Simulation summary

With r²SCAN, we obtain for an O vacancy holding one H in amorphous In2O3 (in cells of 150 atoms) (charge -1, with H bonded to In at 1.87 Å, In at 1.91 Å, and 2.60 Å from the nearest O) (remark: a learned potential made the glass; this method's wavenumbers just missed their lab check) a frequency of the highest harmonic H mode of 1483 1/cm and a net atomic charge of H from Bader analysis of -0.44 e.
Calculations on Al(CH3)2Cl(ad) → Al(CH3)2(ad) + Cl(ad) on Al/Sc-terminated Al3Sc(111) precovered with 7.7 × 10¹⁴ Br atoms/cm² (1.16 nm² cell) with harmonic transition-state theory on optB88-vdW//rev-vdW-DF2 (remark: the same calculation in rev-vdW-DF2 missed its lab check on clean surfaces' barriers; the saddle has no imaginary mode on a rigid slab; any barrier to entering the layer is left out; the saddle is mainly another motion than the bond's breaking; may be too fast, as any rise to the separated fragments isn't counted) yield a log₁₀ of the reaction probability per gas-surface collision at 300 °C, without blocking by the layer of -10.1.
With PW6B95-D3(BJ)//ωB97X-D3(BJ), we obtain for the gas-phase ligand exchange Hf(N(CH3)2)3Cp + AlH3 → HfH(N(CH3)2)3 + AlH2Cp (remark: not checked against measurements) a H(TS) − ΣH(isolated starting reactants) at 298 K for step 1 of 2 on the singlet path of -18.4 kJ mol⁻¹.
Calculations on an intermediate of the gas-phase ligand exchange Nb(N(CH3)2)5 + BH3 → NbH(N(CH3)2)4 + BH2N(CH3)2 (singlet, with both the old and the new bonds) with r2SCAN-D4//ωB97X-D3(BJ) (remark: not checked against measurements) yield a relative enthalpy ΔH at 298 K (isolated reactants taken as zero) of -173.8 kJ mol⁻¹.
With binary-encounter-Bethe (BEB) theory on G0W0 levels//ωB97X-D3(BJ), we obtain for gaseous SnMe2I (name: iododimethyltin) (remark: not checked against measurements) a σ_ion (total, electron impact, 50 eV) of 16.7 Å², a σ_ion (total, electron impact, 70 eV) of 16.6 Å², a σ_ion (total, electron impact, 100 eV) of 15.3 Å², a σ_ion (total, electron impact, 200 eV) of 11.3 Å², a σ_ion (total, electron impact, 500 eV) of 6.26 Å² and a σ_ion (total, electron impact, 1000 eV) of 3.70 Å².
With r²SCAN, we obtain for an O atom (bonded to 1 In, 1 Ga and 2 Zn; 3.18 Å from the defect) at interstitial H (charge -1; as H on metal; nearest metals Ga at 1.5 Å, Ga at 2.7 Å, Ga at 2.8 Å, Ga at 3.2 Å and Zn at 3.3 Å) in InGaZnO4 (amorphous, low density, 5.53 g/cm³) (remark: not checked against measurements; a learned potential made the glass; usually not the lowest form at this charge; includes a lasting rearrangement of the glass; without the cell's charged background, about 0.2 eV higher per unit of positive charge; with the core hole its sign may differ) an initial-state ΔBE(O 1s) vs. the O mean in the defect-free film of -0.03 eV and an O 1s binding energy shift in the initial-state approximation, relative to the same atom without the defect of 0.28 eV.
Calculations on a V_O defect in the vicinity of the polar-face 4H-SiC/nitrided SiO2 interface (2.1 Å into the amorphous SiO2 from interface 1, the Si face, (0001), of 4H-SiC against nitrided SiO2, total charge 0, reaction: Si-Si + HF → Si-F + H-Si) with r2SCAN + transition-state theory with a kT/h prefactor (remark: one path at one site in one model; an end point may not be fully relaxed; not checked against measurements) yield a log10 of the ZPE-corrected forward rate constant in s⁻¹ at 125 °C of 4.4, a log10 of the ZPE-corrected forward rate constant in s⁻¹ at 400 °C of 8.1, a log10 k_−1 (k_−1 in s⁻¹, reverse step, ZPE-corrected) at 125 °C of -27.6 and a log10 k_−1 (k_−1 in s⁻¹, reverse step, ZPE-corrected) at 400 °C of -10.8.
Calculations on interstitial H in amorphous In-Ga-Zn oxide (In:Ga:Zn = 5:1:6) (162-atom sample no. 3, Fermi level at the conduction band minimum, against ½H2) with HSE (remark: a learned potential made the glass; not checked against measurements) yield a formation energy at the energetically preferred site for net charge -1, taking only the hydride form for the -1 state of 0.76 eV.
Calculations on the reaction Ga(C2H5)3(g) → Ga(C2H5)2* + C2H5* (dissociative adsorption; Ga(C2H5)2 goes to the N atom and C2H5 to the In atom) at two top atoms that face each other across a trough (bare In and bare N) on bare InN(10-10) surface (1.61 nm² cell) with r2SCAN+rVV10 (remark: this method missed its lab check on barriers) yield an energy barrier measured from the adsorbed state of 0.07 eV, an E_TS − E(separated reactants) of -2.16 eV and a reverse barrier height E_b,rev of 0.28 eV.
With RPBE on r2SCAN geometries, we obtain for a primary P recoil in InP (F-43m) (bonded to 4 In, 144-atom cell at 0 K, kicked along [0.75 0.4 1], 54° from pointing at a bonded neighbour, on a line that passes 1.4 Å from the P atom 3.9 Å ahead, one trajectory after a recoil of 10.9 eV) (remark: not checked against measurements; may be off, as a trajectory didn't conserve energy well) a max. PE over trajectory frames (perfect lattice taken as zero) of 8.34 eV.
Calculations on C on O's site next to C on O's site in alpha-Al2O3 (R-3c) (in its lowest form at each charge) with HSE (remark: not checked against measurements) yield a (+/0) charge transition level above the VBM of 4.11 eV, a rate of change with pressure of E_T − E_V for the (+1/0) level of -7 meV/GPa and a pressure coefficient of E_C − ε(+1/0) of 58 meV/GPa.
With PBEsol ΔSCF on r2SCAN geometries, we obtain for a vacancy–N defect pair (Va_{O}–N_{O}) in rhombohedral LaAlO3 (R-3c) (charge +1, atom: Al with 4 O at 1.79 to 1.91 Å and 1 N at 1.86 Å, 1.9 Å from the defect) (remark: such values missed their lab check, which had only other elements) an Al 2p binding energy shift with respect to the pristine bulk of -0.35 eV.
With r²SCAN, we obtain for interstitial Zn diffusion in CaF2 (Fm-3m) (path: the lowest for long-range travel, charge +2) (remark: a rival form or path lies close; not checked against measurements) a migration volume (positive if pressure raises the barrier) of 11.9 Å³, a minimum ∂E_m/∂ε_biax over orientations, (001) plane, tensile strain positive of -117 meV/%, a rate of change of the diffusion barrier with equibiaxial tensile strain in the (001) plane, highest value over orientations of -85 meV/%, a smallest signed change in migration barrier per unit tensile strain over all orientations, uniaxial stress along [110] of -51 meV/% and a largest (most positive) strain coefficient of the migration energy among orientations, under uniaxial tension along [110] of 6 meV/%.
Calculations on a N interstitial in cubic BN (net spin 2 μB at charge +1 and 1 μB at charge 0) with HISS (remark: this method missed its lab check) yield a (+/0) charge transition level above the VBM of 2.19 eV and a donor ionization energy (+/0) of 4.46 eV.
With ωB97M-V//ωB97X-D3(BJ), we obtain for the gas-phase ion-pair formation e⁻ + ScPhCl2 → ScPhCl⁺ + Cl⁻ + e⁻ (remark: not checked against measurements) a thermochemical onset at 0 K of 7.80 eV.
Calculations on an S atom (bonded to 4 W of the surface) of reacted COS (split into CO (on W) and S (on W)) on bare W(110) (coverage 0.88 per nm²) with PBEsol ΔSCF on r2SCAN+rVV10 geometries (remark: its lab check passed, but had no case like this; other products may be lower) yield a binding energy of the S 2p3/2 photoemission line (zero at the Fermi level, calibrated using one measured line) of 162.05 eV.
Calculations on antipolar orthorhombic (Pbca) HfO2 doped with 6.25 cat.% Ca, charge-compensated by oxygen vacancies on 3.12% of the O sites (clamped to the polar phase's (111) plane at +2% biaxial strain, in its own lowest orientation, one quasi-random Hf30Ca2O62 cell) with HSE06 on r2SCAN+rVV10 geometries (remark: not checked against measurements) yield an offset of the highest occupied level from that of the polar Pca2_1 film, aligned at the anions of -0.06 eV and a conduction band minimum relative to that of the polar Pca21 film (aligned at the anions) of 0.02 eV.
Calculations on a single Ni atom adsorbed on Mo(100) with r2SCAN+rVV10 (remark: this method missed its lab check on barriers; probably depends on the cell's size; the slab's magnetism may be an artefact) yield an activation energy for adatom exchange with a surface atom of 1.184 eV.
Calculations on the reaction Ge-Ge + H2S → Ge-SH + H-Ge of one molecule with one Ge-Ge bond in non-crystalline GeSe (at the bond with the lowest transition state found) with rev-vdW-DF2 on r2SCAN+rVV10 geometries (remark: barely checked against measurements; a learned potential made the glass; probably about 0.2 eV too low, to judge by coupled cluster on molecules) yield an activation energy relative to the molecule's lowest-energy state next to the bond of 0.52 eV.
Calculations on the gas-phase dissociation Ti(OMe)4(SMe2)⁺ → Ti(OMe)3(SMe2)⁺ + OCH3 with ωB97M-V//ωB97X-D3(BJ) (remark: not checked against measurements) yield a 0 K dissociation energy of 1.21 eV.
Calculations on HfC (Fm-3m) (in shear on (111) along [11-2], other stresses relaxed) with r²SCAN (remark: past the first instability in r2SCAN) yield a Hf-C bond length (most elongated bond of this type) under a shear strain of 42% of 2.692 Å, a Hf-C bond length (most elongated bond of this type) under a shear strain of 45.5% of 2.734 Å and a Hf-C bond length (most elongated bond of this type) under a shear strain of 49% of 2.776 Å.
Calculations on a surface Si atom (bonded to 3 Si, and to Cl of the adsorbate; 0.4 Å below the adsorbate-free surface's top heavy atom; one of 4 alike) beside intact adsorbed MoCl5 on Si(100)-p(2×2) (clean, buckled dimers) (coverage 0.85 per nm²) with r2SCAN+rVV10 (remark: may be in another magnetic state; at best metastable, as a reacted form is lower) yield a lower end of the Si–Si bond-length range of 2.36 Å, a length of the longest silicon–silicon bond of 2.41 Å and a d(Si–Cl_ads) of 2.25 Å.
Calculations on HI on Al/Ir-terminated IrAl(110) in the presence of preadsorbed iodine (4.9 × 10¹⁴ atoms/cm²) (1.02 nm² cell) with optB88-vdW//rev-vdW-DF2 (remark: the same calculation in rev-vdW-DF2 missed its lab check on clean surfaces) yield an energy of adsorption (negative = exothermic) of -0.58 eV and an adsorption energy difference from the bare surface (positive if weaker) of 0.01 eV.
Calculations on N on O's site next to a vacancy of Y in cubic Y2O3 (Ia-3) (charge +4, C1 symmetry, local vibrational mode: the 2nd highest of 6) with r²SCAN (remark: its lab check passed, but had no case like this) yield a harmonic wavenumber shift Δν for ¹⁵N-for-¹⁴N substitution at the defect's nitrogen atom of -32.5 1/cm.
Calculations on interstitial Al in stibnite Sb2S3 (Pnma) with HSE (remark: this charge state isn't settled) yield a minimum Al–S interatomic distance in charge state +3 of 2.22 Å and a minimum Al–S interatomic distance in charge state +1 of 2.23 Å.
With RPBE//rev-vdW-DF2, we obtain for the reaction cyclo[CCH2CHCHCCHCHCH]* → cyclo[CCHCHCHCCHCHCH]* + H* on Rh(100) an activation energy from the adsorbed reactant of 0.60 eV.
With HISS, we obtain for a H–Si defect pair (H_{i}–Si_{C}) in 4H-SiC (on the hexagonal site of C, net spin 0 μB at charge +1 and 1 μB at charge 0, in a metastable form at charge +1) (remark: one charge is never the lowest (negative U); one vibration describes it poorly; from an extrapolated curve; such barriers missed their lab check, and real ones can be far lower) a classical electron capture barrier at charge +1 from the configuration coordinate diagram of 0.04 eV, a Marcus activation energy for electron capture by the defect in charge state +1 of 0.00 eV, a hole capture barrier E_b (classical, CCD, initial charge state q = 0) of 1.52 eV and a Marcus hole-capture barrier, q = 0 of 0.17 eV.
Calculations on an O atom (bonded to 1 In and 3 Ga; 3.38 Å from the defect) at an O vacancy (charge +2; the missing O was bonded to 2 In and 2 Ga; nearest metals In at 2.0 Å, Ga at 2.3 Å, Ga at 2.4 Å, In at 2.5 Å and In at 3.5 Å) in In-Ga-O in the amorphous phase (In:Ga at. ratio 1:2) with r²SCAN (remark: not checked against measurements; a learned potential made the glass; without the cell's charged background, about 0.2 eV higher per unit of positive charge; with the core hole its sign may differ) yield an initial-state ΔBE(O 1s) vs. the O mean in the defect-free film of -0.16 eV and an O 1s binding energy shift in the initial-state approximation, relative to the same atom without the defect of -0.22 eV.
Calculations on WCl6 adsorbed on Si-terminated tetragonal WSi2(112) precovered with 6.4 Cl per nm² (1.24 nm² cell) with optB88-vdW//rev-vdW-DF2 (remark: the same calculation in rev-vdW-DF2 missed its lab check on clean surfaces; the surface itself rearranges; it may split as it lands; a ligand has nearly left the adsorbed molecule; an adsorbed state may be short-lived; the layer has a lower arrangement that the search missed; may include a further rebuilding of the surface) yield an adsorption energy difference from the bare surface (positive if weaker) of 1.51 eV.
With HISS, we obtain for the nitrogen vacancy with an added chlorine atom near the interface of SiO2 deposited on the polar faces of GaN (1.3 Å into the GaN from interface 1, the Ga face, (0001), of GaN against SiO2) (remark: one site in one model; the defect moves or rebonds away from this site; includes a wider rearrangement of the stack; a lower state of another sort isn't counted; its rebonding leaves an atom further out short of a bond; not checked against measurements) a Cl binding energy E_b (free-atom reference, E_F at the GaN VBM, positive = bound) of 0.18 eV and an E_b vs. free Cl atom (E_F = E_v + E_g/2 in GaN, > 0 if bound) of 2.21 eV.
Calculations on one impact of a neutral 25 eV Xe atom on Cl/Si0.5Ge0.5(100)-(2×1) at a coverage of 1 Cl per dimer atom (incident along the normal, aimed at a point 0.1 Å from the highest Si atom, on a line that passes 0.64 Å from Cl 1.9 Å above the top and 0.10 Å from Si at the top, slab at 0 K, depths below the host's highest atom, negative above it) with r2SCAN molecular dynamics (remark: one trajectory, not a mean) yield a distance from the projectile to the nearest atom at 63.2 fs of 2.87 Å, a distance from the projectile to the nearest atom at 82.7 fs of 3.01 Å, a distance from the projectile to the nearest atom at 210.9 fs of 3.09 Å, a distance from the projectile to the nearest atom at 336.9 fs of 3.57 Å, a distance from the projectile to the nearest atom at 456.9 fs of 3.33 Å and a distance from the projectile to the nearest atom at 612.9 fs of 4.25 Å.
Calculations on the etch step HF(g) → F (on 1 Ru) + H (on 3 Ru) (HF breaking its H-F bond) on bare ruthenium (10-10) facet (0.92 nm² cell) with RPBE//r2SCAN+rVV10 (remark: not checked against measurements; its electronic state is in doubt; r2SCAN+rVV10's magnetism here may be an artefact) yield an adsorption energy of the reactant in the initial state, negative when bound of -0.08 eV and an energy of reaction, separated reactants to product of -0.64 eV.